Relaxed structures from a DFT study of the aqueous equilibrium [Ce(H2O)9]⁴⁺ + C2H4O7P2⁴⁻ ⇌ [Ce(C2H5O7P2)(OH)(H2O)4] + 4 H2O; ligand, in any protonation state: 1-hydroxyethane-1,1-diphosphonate

They can include metastable forms and fragments. Learned potentials proposed many of the starting structures.

A dissolved species (2 C, 1 Ce, 16 H, 13 O and 2 P atoms, singlet), relaxed in B3LYP-D4 in a continuum of water:
34
pbc="F F F"
Ce 0.715 1.303 0.585
O 1.268 -0.554 -0.506
P 0.535 -1.669 -1.334
O -0.222 -0.999 -2.487
O 1.47 -2.786 -1.697
C -0.774 -2.316 -0.169
C -1.429 -3.577 -0.737
O -0.188 -2.593 1.12
P -2.044 -1.006 0.129
O -1.296 0.24 0.632
O -3.161 -1.464 1.001
O -2.594 -0.706 -1.341
H -1.849 -3.391 -1.735
H -0.675 -4.374 -0.826
H -2.234 -3.925 -0.074
O 1.843 3.377 -0.378
O 3.233 1.11 0.89
O 0.107 1.588 -1.888
O 0.758 2.424 2.377
O 1.045 -0.499 2.339
O -1.149 3.111 0.339
H 0.401 -3.361 1.042
H -1.827 -0.711 -1.987
H 1.758 4.182 0.157
H 1.522 3.614 -1.263
H 3.626 1.837 1.401
H 3.482 0.3 1.363
H -0.055 0.674 -2.251
H -0.705 2.091 -2.048
H 0.116 3.138 2.523
H 0.613 -1.309 1.966
H 0.574 -0.301 3.163
H -0.911 3.835 -0.263
H -1.951 2.717 -0.041

A dissolved species (2 C, 1 Ce, 14 H, 12 O and 2 P atoms, singlet), relaxed in B3LYP-D4 in a continuum of water:
31
pbc="F F F"
Ce -0.863 -1.194 0.283
O -0.324 0.86 1.27
P -0.795 1.814 0.129
O -1.477 3.073 0.548
O -1.608 0.84 -0.766
C 0.734 2.177 -0.869
C 1.488 3.402 -0.366
O 0.337 2.42 -2.23
P 1.819 0.677 -0.861
O 0.889 -0.526 -1.08
O 2.753 0.844 -2.153
O 2.712 0.563 0.334
H 0.849 4.292 -0.452
H 2.402 3.564 -0.959
H 1.775 3.276 0.687
O -2.128 -2.014 -1.175
O -3.027 -0.677 1.53
O -1.254 -2.82 2.196
O 0.319 -3.404 -0.298
O 1.365 -1.5 1.629
H -0.35 1.777 -2.474
H 2.261 1.04 -2.971
H -2.716 -1.482 -1.737
H -3.435 0.134 1.184
H -3.709 -1.363 1.441
H -0.699 -3.616 2.151
H -2.166 -3.144 2.285
H 0.449 -3.519 -1.253
H 1.212 -3.385 0.084
H 1.961 -0.775 1.318
H 1.226 -1.336 2.575

A dissolved species (2 C, 1 Ce, 16 H, 13 O and 2 P atoms, singlet), relaxed in B3LYP-D4 in a continuum of water:
34
pbc="F F F"
Ce 1.703 0.123 -0.831
O 0.101 -1.525 -0.357
P -1.308 -1.84 0.14
O -2.277 -2.007 -1.131
O -1.448 -3.037 1.014
C -1.939 -0.308 0.982
C -3.414 -0.442 1.362
O -1.128 -0.071 2.148
P -1.662 1.113 -0.162
O -0.177 1.432 -0.16
O -2.473 2.359 0.425
O -2.264 0.759 -1.493
H -3.737 0.447 1.923
H -3.558 -1.332 1.993
H -4.045 -0.544 0.469
O 0.073 0.121 -2.879
O 2.485 1.61 -2.154
O 2.525 -1.444 -2.038
O 4.043 -0.336 0.113
O 1.594 -0.195 1.79
O 2.614 2.124 0.651
H 4.213 -0.025 1.017
H 3.245 -1.256 -2.66
H 1.901 -1.075 2.057
H 2.38 1.819 1.544
H -0.002 -0.789 -3.204
H -1.419 -0.665 2.86
H 2.283 1.54 -3.1
H 4.282 -1.276 0.11
H -2.082 2.77 1.216
H 2.088 2.926 0.509
H 0.627 -0.182 1.988
H -2.398 -1.144 -1.591
H -0.827 0.35 -2.549

A dissolved species (2 C, 1 Ce, 18 H, 14 O and 2 P atoms, singlet), relaxed in B3LYP-D4 in a continuum of water:
37
pbc="F F F"
Ce -1.032 -0.195 0.957
O 4.162 0.115 -1.626
P 3.004 0.098 -0.499
O 2.89 -1.283 0.096
O 3.328 1.24 0.43
C 1.406 0.463 -1.395
C 1.316 -0.277 -2.735
O 0.384 0.024 -0.54
P 1.171 2.293 -1.641
O 1.366 2.876 -0.139
O 2.233 2.821 -2.558
O -0.272 2.553 -2.006
H 0.32 -0.12 -3.175
H 1.46 -1.357 -2.579
H 2.073 0.083 -3.444
O 0.964 -1.361 1.923
O -3.544 0.024 1.469
O -2.076 -1.435 -1.067
O -1.779 -2.645 1.466
O -2.15 1.532 -0.499
O -0.288 1.579 1.825
O -1.512 -0.437 3.497
H 4.186 -0.676 -2.19
H 2.192 2.457 0.245
H 0.83 -2.264 2.248
H 1.712 -1.401 1.257
H -3.917 -0.71 1.983
H -4.106 0.099 0.681
H -1.899 -0.948 -1.888
H -3.041 -1.527 -1.027
H -1.385 -3.072 2.243
H -1.63 -3.259 0.729
H -1.443 1.956 -1.078
H -2.532 2.254 0.023
H 0.239 2.143 1.22
H -1.927 -1.272 3.768
H -0.702 -0.372 4.027

A dissolved species (2 C, 1 Ce, 14 H, 12 O and 2 P atoms, singlet), relaxed in B3LYP-D4 in a continuum of water:
31
pbc="F F F"
Ce -0.873 -0.972 -1.56
O 0.991 -0.944 -0.047
P 1.741 0.174 0.667
O 2.894 -0.209 1.529
O 2.205 1.168 -0.526
C 0.461 1.109 1.626
C 1.099 2.048 2.647
O -0.278 0.126 2.366
P -0.673 2.068 0.487
O -0.912 1.269 -0.781
O -0.213 3.478 0.338
O -2.115 1.976 1.226
H 1.77 2.765 2.157
H 1.679 1.461 3.374
H 0.323 2.611 3.188
O -1.536 -3.334 -0.764
O -2.698 -0.761 0.283
O 0.691 -2.585 -2.858
O -2.118 -0.952 -2.93
O 0.856 0.412 -2.901
H 2.892 1.812 -0.285
H -0.659 -0.525 1.754
H -2.18 2.454 2.071
H -1.726 -3.962 -1.48
H -0.87 -3.776 -0.211
H -2.795 -1.461 0.946
H -2.709 0.083 0.772
H 0.332 -3.479 -2.977
H 1.544 -2.714 -2.412
H 1.418 -0.131 -3.474
H 1.457 0.79 -2.225

A dissolved species (2 C, 1 Ce, 16 H, 13 O and 2 P atoms, singlet), relaxed in B3LYP-D4 in a continuum of water:
34
pbc="F F F"
Ce 0.587 -1.378 0.623
O -0.129 0.736 1.149
P -0.771 1.982 0.53
O 0.039 3.255 1.093
O -2.213 2.213 0.805
C -0.405 1.967 -1.279
C -1.109 3.139 -1.967
O 1.031 2.118 -1.375
P -0.892 0.35 -2.072
O 0.057 -0.707 -1.386
O -2.326 0.044 -1.676
O -0.586 0.46 -3.54
H -0.788 3.195 -3.018
H -2.199 3.011 -1.944
H -0.855 4.089 -1.473
O 1.894 -0.873 2.779
O 2.222 -2.691 0.379
O -0.406 -3.527 -0.374
O 2.462 0.229 0.003
O -2.024 -1.453 0.498
O -0.423 -2.515 2.657
H 1.007 3.168 1.046
H 1.28 2.143 -2.315
H 2.658 -0.315 2.56
H 1.38 -0.357 3.421
H 2.436 -3.139 -0.456
H -0.101 -4.349 0.043
H -1.365 -3.492 -0.219
H 2.03 0.933 -0.542
H 3.114 -0.194 -0.577
H -2.263 -0.889 -0.296
H -2.417 -1.006 1.263
H 0.208 -3.004 3.21
H -1.133 -3.144 2.449

A dissolved species (2 C, 1 Ce, 14 H, 12 O and 2 P atoms, singlet), relaxed in B3LYP-D4 in a continuum of water:
31
pbc="F F F"
Ce -0.001 0.011 1.267
O 1.645 0.267 -0.271
P 1.018 1.428 -1.127
O -0.09 1.905 -0.147
O 1.969 2.469 -1.613
C 0.184 0.561 -2.532
C 1.193 0.217 -3.633
O -0.812 1.471 -3.034
P -0.691 -0.985 -1.951
O -1.128 -0.665 -0.456
O 0.28 -2.149 -1.902
O -1.902 -1.117 -2.837
H 0.706 -0.363 -4.432
H 2.031 -0.374 -3.239
H 1.593 1.144 -4.07
O 0.871 1.914 2.644
O -2.089 1.269 1.877
O 1.405 -0.829 3.183
O 0.943 -2.247 0.678
O -1.507 -1.602 2.457
H -1.539 0.925 -3.386
H 0.551 2.786 2.362
H 0.746 1.881 3.607
H -2.908 0.755 1.781
H -2.21 2.058 1.323
H 1.419 -1.793 3.302
H 1.235 -0.455 4.063
H 0.454 -2.968 1.106
H 0.761 -2.339 -0.306
H -1.83 -1.323 3.33
H -2.298 -1.853 1.952

A dissolved species (2 C, 1 Ce, 14 H, 12 O and 2 P atoms, singlet), relaxed in B3LYP-D4 in a continuum of water:
31
pbc="F F F"
Ce -0.808 -0.287 -1.292
O 0.3 1.17 0.197
P 0.566 0.921 1.68
O 1.511 2.143 2.115
O -0.648 0.822 2.556
C 1.56 -0.636 1.821
C 3.049 -0.392 1.592
O 1.407 -1.161 3.147
P 0.913 -1.868 0.575
O -0.638 -1.673 0.569
O 1.278 -1.321 -0.831
O 1.405 -3.235 0.919
H 3.222 0.1 0.625
H 3.451 0.25 2.389
H 3.596 -1.347 1.601
O -2.547 0.46 0.561
O -0.692 -1.306 -3.126
O -3.016 -1.505 -1.426
O -2.223 1.572 -2.24
O 0.836 1.135 -2.615
H 1.635 2.236 3.075
H 0.464 -1.176 3.378
H -2.008 0.605 1.377
H -2.975 1.312 0.384
H 0.11 -1.75 -3.449
H -3.435 -1.554 -2.3
H -3.68 -1.125 -0.828
H -1.869 1.956 -3.06
H -2.382 2.328 -1.651
H 0.6 1.325 -3.537
H 1.018 1.997 -2.206

A dissolved species (2 C, 1 Ce, 12 H, 11 O and 2 P atoms, singlet), relaxed in B3LYP-D4 in a continuum of water:
28
pbc="F F F"
Ce -0.043 -1.514 0.906
O -1.233 0.112 0.064
P -1.088 1 -1.241
O -0.909 0.057 -2.434
O -2.185 2.016 -1.343
C 0.53 1.889 -0.988
C 0.587 2.58 0.377
O 0.69 2.835 -2.056
P 1.922 0.694 -1.161
O 1.624 -0.426 -0.14
O 3.265 1.321 -1.038
O 1.741 0.091 -2.629
H -0.264 3.271 0.483
H 0.545 1.851 1.197
H 1.519 3.158 0.465
O 1.099 -3.165 1.479
O -0.567 -2.356 -1.343
O 0.001 -0.415 3.114
O -2.202 -2.547 1.578
H 0.707 -3.842 2.059
H 0.144 -2.856 -1.775
H -0.058 -0.951 3.922
H -2.239 -3.025 2.423
H 0.767 -0.064 -2.798
H -0.056 3.457 -2.027
H -0.581 0.351 3.253
H -2.988 -1.976 1.559
H -0.729 -1.544 -1.906

A dissolved species with 12 outer waters (2 C, 1 Ce, 40 H, 25 O and 2 P atoms, singlet), relaxed in B3LYP-D4 in a continuum of water:
70
pbc="F F F"
Ce -0.593 0.863 0.696
O 0.011 -1.025 -0.338
P -0.693 -2.272 -0.951
O -1.701 -1.847 -2.02
O 0.344 -3.285 -1.397
C -1.683 -2.98 0.458
C -2.219 -4.372 0.108
O -0.889 -3.042 1.653
P -3.071 -1.809 0.818
O -2.503 -0.389 0.895
O -3.863 -2.22 2.017
O -3.977 -1.912 -0.497
H -2.782 -4.364 -0.835
H -1.375 -5.068 -0.001
H -2.877 -4.741 0.909
O 0.293 2.806 -0.536
O 1.842 0.616 0.927
O -1.754 0.882 -1.63
O -0.531 2.225 2.342
O -0.277 -0.629 2.688
O -2.671 2.525 0.366
H -0.052 -3.535 1.476
H -3.39 -1.836 -1.294
H 0.686 3.457 0.09
H 0.902 2.738 -1.316
H 2.421 1.351 1.276
H 2.173 -0.24 1.315
H -1.848 -0.07 -1.872
H -1.297 1.297 -2.401
H -1.388 2.428 2.783
H -0.366 -1.544 2.322
H -1.069 -0.561 3.277
H -2.345 3.423 0.196
H -2.938 2.181 -0.505
O 1.872 2.481 -2.701
H 2.532 3.145 -2.95
H 2.371 1.678 -2.381
O 3.008 0.326 -1.611
H 2.521 0.337 -0.757
H 2.687 -0.472 -2.108
O -2.64 -0.787 4.121
H -2.548 -1.362 4.896
H -3.134 -1.327 3.462
O 1.153 4.217 1.651
H 0.892 5.113 1.908
H 0.496 3.597 2.063
O -0.287 -0.973 -4.298
H -0.839 -1.308 -3.556
H -0.36 0.004 -4.233
O -0.459 1.785 -3.863
H 0.419 2.129 -3.566
H -0.836 2.457 -4.45
O 2.067 -1.8 -3.037
H 1.322 -1.443 -3.578
H 1.598 -2.401 -2.414
O -3.229 2.553 3.126
H -3.331 2.544 2.153
H -3.554 3.423 3.402
O 3.43 2.629 1.656
H 3.923 2.674 0.804
H 2.762 3.348 1.634
O 1.588 -3.954 0.878
H 1.278 -3.82 -0.057
H 1.95 -4.851 0.929
O 4.816 2.333 -0.744
H 4.749 3.06 -1.382
H 4.305 1.6 -1.148
O 2.801 -1.701 1.903
H 3.748 -1.762 1.709
H 2.408 -2.521 1.519

A dissolved species with 12 outer waters (2 C, 1 Ce, 40 H, 25 O and 2 P atoms, singlet), relaxed in B3LYP-D4 in a continuum of water:
70
pbc="F F F"
Ce 1.143 0.708 0.362
O 1.784 -1.04 -0.845
P 1.248 -1.972 -1.977
O 0.919 -1.11 -3.202
O 2.168 -3.138 -2.219
C -0.387 -2.601 -1.323
C -0.948 -3.687 -2.244
O -0.245 -3.102 0.017
P -1.562 -1.185 -1.188
O -0.936 -0.16 -0.233
O -2.945 -1.618 -0.801
O -1.62 -0.584 -2.661
H -1.067 -3.318 -3.273
H -0.26 -4.545 -2.263
H -1.927 -4.029 -1.877
O 2.794 2.585 0.071
O 3.453 0.087 1.141
O 1.122 1.386 -2.035
O 0.979 1.524 2.391
O 0.775 -1.361 1.78
O -0.418 2.708 0.064
H 0.511 -3.745 0.062
H -0.712 -0.618 -3.08
H 3.201 2.803 0.932
H 2.364 3.412 -0.268
H 3.731 0.685 1.867
H 3.529 -0.84 1.466
H 1.138 0.565 -2.582
H 0.394 1.936 -2.431
H 0.353 2.253 2.557
H 0.28 -2.005 1.209
H 0.254 -1.192 2.597
H -0.78 2.982 0.945
H -1.232 2.568 -0.485
O -2.773 2.522 -1.302
H -3.365 1.826 -0.906
H -3.251 3.358 -1.194
O 0.513 -2.357 -5.606
H -0.067 -3.103 -5.396
H 0.673 -1.92 -4.734
O -2.406 0.519 2.184
H -1.819 0.211 2.91
H -1.909 0.308 1.365
O 2.077 -4.548 0.134
H 2.55 -3.966 0.768
H 2.279 -4.155 -0.749
O -0.399 -0.226 3.939
H 0.202 0.482 3.596
H -0.224 -0.318 4.887
O -4.358 0.66 -0.115
H -4.101 0.754 0.818
H -3.944 -0.196 -0.381
O -1.462 3.087 2.517
H -1.98 2.248 2.453
H -2.101 3.8 2.665
O -3.472 -2.194 1.868
H -3.294 -2.128 0.905
H -3.232 -1.3 2.177
O 1.287 4.603 -0.926
H 1.25 5.42 -0.406
H 0.539 4.048 -0.597
O 3.548 2.287 2.797
H 2.581 2.088 2.873
H 3.849 2.575 3.671
O -0.876 2.682 -3.297
H -0.724 3.633 -3.398
H -1.642 2.61 -2.682
O 3.184 -2.576 1.892
H 3.494 -2.86 2.765
H 2.271 -2.224 2.031
